Computed values

According to DD-PBE0 on HSE06 geometries, a nearest-neighbor V_Y–N_O pair in C-type O3Y2 (charge +1, spin 1/2, on the Y site with 6 O at a mean 2.28 Å, about C1 symmetry, nucleus: Y with 6 O at 2.22 to 2.44 Å and 1 N at 2.94 Å, 2.94 Å from the atom with the most spin) has a net spin on the atom (in its Voronoi cell) of 0.006 electrons.
According to DD-PBE0 on HSE06 geometries, Au on Sn's site in rutile SnO2 (P42/mnm) (charge 0, spin 1/2, about C2h symmetry, nucleus: Sn with 6 O at 2.05 to 2.09 Å, 3.71 Å from the atom with the most spin, mean of 4 alike) has a net spin on the atom (in its Voronoi cell) of 0.001 electrons.
At the r2SCAN on HSE06 geometries level, a nearest-neighbor Fe_i–Au_Si pair in Si-I (charge -1, spin 2, about Cs symmetry, nucleus: Si with 4 Si at 2.34 to 2.41 Å and 1 Fe at 2.57 Å, 2.57 Å from the atom with the most spin) (remark: the ground state is unsure) shows a net spin on the atom (in its Voronoi cell) of 0.038 electrons.
At the DFT-HSE06 level, a nearest-neighbor V_P–Sn_In pair in ZB InP (charge +1, spin 1/2, about Cs symmetry, nucleus: P with 4 In at 2.55 to 2.58 Å, 2.55 Å from the atom with the most spin, mean of 2 alike) (remark: this charge is never the stable one) shows a net spin on the atom (in its Voronoi cell) of 0.052 electrons, a net s spin on the atom (in its PAW sphere) of 0.005 electrons, a net p spin on the atom (in its PAW sphere) of 0.024 electrons and a net d spin on the atom (in its PAW sphere) of 0.001 electrons.
According to PBEsol on HSE06 geometries, a nearest-neighbor Zr_Al–Sc_Al pair in w-AlN (charge -1, spin 1, about Cs symmetry, nucleus: Al with 4 N at 1.83 to 1.90 Å, 3.24 Å from the atom with the most spin, mean of 2 alike) has a net spin on the atom (in its Voronoi cell) of 0.013 electrons.
According to DFT-HSE06, vanadium substituting for silicon paired with sulfur substituting for carbon in 4H-CSi (4H polytype, charge +2, spin 1/2, on the quasi-cubic site of C and the quasi-cubic site of Si, about Cs symmetry, nucleus: Si with 4 C at 1.86 to 1.93 Å, 2.67 Å from the atom with the most spin, mean of 2 alike) has a net spin on the atom (in its Voronoi cell) of 0.012 electrons, a net s spin on the atom (in its PAW sphere) of 0.003 electrons, a net p spin on the atom (in its PAW sphere) of 0.001 electrons and a net d spin on the atom (in its PAW sphere) of 0.005 electrons.
According to PBEsol on HSE06 geometries, Zr_Ga in zinc blende GaP (F-43m) (charge -1, spin 1, about Td symmetry, nucleus: Ga with 4 P at 2.35 to 2.36 Å, 7.72 Å from the atom with the most spin, mean of 12 alike) (remark: a mean over unlike nuclei or directions) has a net spin on the atom (in its Voronoi cell) of 0.004 electrons.
According to DFT-HSE06, vanadium substituting for lanthanum in hexagonal La2O3 (P-3m1) (charge 0, spin 1, about C3v symmetry, nucleus: La with 7 O at 2.34 to 2.73 Å, 3.39 Å from the atom with the most spin, mean of 3 alike) has a net spin on the atom (in its Voronoi cell) of 0.002 electrons and a net f spin on the atom (in its PAW sphere) of 0.001 electrons.
At the DD-PBE0 on HSE06 geometries level, Te on O's site in monoclinic HfO2 (P21/c) (charge +1, spin 1/2, on the O site with 3 Hf at a mean 2.08 Å, about C1 symmetry, nucleus: Hf with 6 O at 2.02 to 2.29 Å and 1 Te at 2.68 Å, 2.68 Å from the atom with the most spin) (remark: this charge is never the stable one) shows a net spin on the atom (in its Voronoi cell) of 0.102 electrons.
According to r2SCAN on HSE06 geometries, Ni_C in cubic diamond (C) (charge -2, spin 1, about C3v symmetry, nucleus: C with 4 C at 1.48 to 1.56 Å, 2.51 Å from the atom with the most spin, mean of 3 alike) has a net spin on the atom (in its Voronoi cell) of 0.013 electrons.
At the PBEsol on HSE06 geometries level, a nearest-neighbor N_O–B_Si pair in HfO4Si (I4_1/amd) (charge +3, spin 1/2, about C1 symmetry, nucleus: Hf with 8 O at 2.06 to 2.59 Å, 3.37 Å from the atom with the most spin) shows a net spin on the atom (in its Voronoi cell) of 0.019 electrons.
At the DFT-HSE06 level, a nearest-neighbor W_Hf–N_O pair in HfO4Zr (Pc) (polar orthorhombic phase, Hf and Zr in alternate (001) planes, charge 0, spin 1/2, on the O site with 2 Hf and 1 Zr at a mean 2.11 Å, about C1 symmetry, nucleus: Zr with 7 O at 2.04 to 2.28 Å, 3.4 Å from the atom with the most spin) shows a net spin on the atom (in its Voronoi cell) of 0.007 electrons, a net s spin on the atom (in its PAW sphere) of 0.003 electrons and a net d spin on the atom (in its PAW sphere) of 0.005 electrons.
At the PBEsol on HSE06 geometries level, Ru_Zr in m-O2Zr (charge -1, spin 1/2, about C1 symmetry, nucleus: Zr with 7 O at 2.05 to 2.29 Å, 3.33 Å from the atom with the most spin) shows a net spin on the atom (in its Voronoi cell) of 0.001 electrons.
At the DD-PBE0 on HSE06 geometries level, Ag_Si in beta-N4Si3 (charge 0, spin 3/2, about Cs symmetry, nucleus: Ag with 4 N at 1.97 to 2.05 Å, part of the defect, 1.97 Å from the atom with the most spin) shows a net spin on the atom (in its Voronoi cell) of 0.723 electrons.
According to DFT-HSE06, La on Al's site next to a vacancy of O in alpha-Al2O3 (R-3c) (charge -1, spin 1/2, about C1 symmetry, nucleus: La with 9 O at 2.21 to 3.03 Å, part of the defect and with the most spin) has a net spin on the atom (in its Voronoi cell) of 0.337 electrons, a net s spin on the atom (in its PAW sphere) of 0.003 electrons, a net p spin on the atom (in its PAW sphere) of 0.017 electrons, a net d spin on the atom (in its PAW sphere) of 0.199 electrons and a net f spin on the atom (in its PAW sphere) of 0.064 electrons.
According to r2SCAN on HSE06 geometries, Sn on Ge's site next to a vacancy of Si in zinc-blende SiGe (F-43m) (an ordered alloy, charge +1, spin 1/2, about Cs symmetry, nucleus: Ge with 3 Si at 2.40 to 2.44 Å, 3.86 Å from the atom with the most spin, mean of 2 alike) (remark: sensitive to the k-mesh) has a net spin on the atom (in its Voronoi cell) of 0.071 electrons.
According to DFT-HSE06, Co_Ge in α-Ge (at the measured lattice, charge -1, spin 1, about C3v symmetry, nucleus: Ge with 1 Co at 2.36 Å and 3 Ge at 2.43 to 2.47 Å, 2.36 Å from the atom with the most spin, mean of 3 alike) (remark: sensitive to the k-mesh) has a net spin on the atom (in its Voronoi cell) of -0.004 electrons, a net s spin on the atom (in its PAW sphere) of 0.004 electrons, a net p spin on the atom (in its PAW sphere) of -0.027 electrons and a net d spin on the atom (in its PAW sphere) of 0.002 electrons.
According to PBEsol on HSE06 geometries, Mn on Ga's site next to S on N's site in wurtzite GaN (P63mc) (charge +1, spin 2, about Cs symmetry, nucleus: Mn with 3 N at 1.90 to 1.97 Å and 1 S at 2.34 Å, part of the defect and with the most spin) has a net spin on the atom (in its Voronoi cell) of 3.480 electrons.
At the r2SCAN on HSE06 geometries level, a nearest-neighbor H_i–C_O pair in c-In2O3 (charge 0, spin 1/2, about C1 symmetry, nucleus: C with 1 H at 1.10 Å and 4 In at 2.16 to 2.48 Å, part of the defect and with the most spin) (remark: this charge is never the stable one) shows a net spin on the atom (in its Voronoi cell) of 0.642 electrons.
At the PBEsol on HSE06 geometries level, a nearest-neighbor F_O–F_O pair in MgO (Fm-3m) (charge +1, spin 1/2, about D2h symmetry, nucleus: F with 4 Mg at 2.03 to 2.19 Å, part of the defect, 2.4 Å from the atom with the most spin, mean of 2 alike) (remark: this charge is never the stable one) shows a net spin on the atom (in its Voronoi cell) of 0.074 electrons.
At the r2SCAN on HSE06 geometries level, Ta_i in zinc blende AsGa (charge +2, spin 3/2, about Td symmetry, nucleus: Ga with 4 As at 2.45 to 2.46 Å, 8.39 Å from the atom with the most spin, mean of 24 alike) shows a net spin on the atom (in its Voronoi cell) of 0.002 electrons.